DFT results

According to r²SCAN, Bi$_{8}$AuPt$_{3}$ [R$\bar{3}$, no. 148] has an average volume per atom of 26 Å³/atom. According to r²SCAN, Rh$_{4}$Si$_{3}$As [Pm, no. 6] has an average volume per atom of 14 Å³/atom. According to r²SCAN+rVV10, harmonic, Zn$_{2}$Ni$_{3}$Ca [Cmmm, no. 65] has a r2SCAN frequency of the lowest optical mode at Γ (negative values denote imaginary frequencies) of 121 cm⁻¹, an ω$_{max}$(Γ) (r2SCAN, no LO-TO splitting) of 294 cm⁻¹, a lowest r2SCAN vibrational frequency among modes that double the unit cell (negative for an imaginary mode) of 56 cm⁻¹, a most negative vibrational frequency with the r2SCAN meta-GGA (0 if all frequencies are real) of 0 cm⁻¹, an upper limit of the r2SCAN phonon spectrum of 314 cm⁻¹ and a phonon DOS centroid (r2SCAN) of 175 cm⁻¹. At the r²SCAN level, PbIn$_{3}$Cs [Cmcm, no. 63] shows a magnetization M of 0.0 Bohr magnetons per atom. At the r²SCAN level, NiWB$_{2}$ [Amm2, no. 38] shows a G of 145 GPa and a Young's modulus (Y) of 376 GPa. At the r²SCAN level, the (100) surface plane of Ta$_{8}$CN$_{7}$ [Fm$\bar{3}$m, no. 225] shows a surface formation energy of 1.2 J/m^2. According to HSE06, of the electrons alone, at long wavelengths, calcite-type AlBO$_{3}$ [R$\bar{3}$c, no. 167] has a linear birefringence of 0.073 and a refractive index (RI) of 1.734. At the r²SCAN+rVV10 level, Bi$_{3}$Sr$_{5}$N [I4/mcm, no. 140] shows a volumetric mass density of 5.95 g/cc, an energy relative to competing phases of 42 meV/atom and an atomisation energy per atom of 3.50 eV/atom. According to r²SCAN, Sc2Fe3Al [P63/mmc] has an average volume per atom of 15 Å³/atom. At the GGA-PBEsol level, Zr$_{4}$ScN$_{5}$ [I4/m, no. 87] shows a bulk resistivity at room temperature of 12 μΩ-cm. At the r²SCANh level, Nb$_{10}$Sr$_{22}$O$_{47}$ [P1, no. 1] (remark: without LO-TO splitting) shows a highest phonon wavenumber at q = 0 (without LO–TO splitting) of 863 cm⁻¹. At the r²SCAN+rVV10 level, ordered Mg$_{0.25}$Zn$_{0.75}$S [P$\bar{4}$3m, no. 215] shows a volumetric mass density of 3.60 g/cc, an energy relative to competing phases of 26 meV/atom and an atomisation energy per atom of 3.51 eV/atom.